Calculations on Mn2GeO5 (Cmc2_1) with DFT (r2SCAN) yield a magnetic moment of 1.0 Bohr magnetons per atom.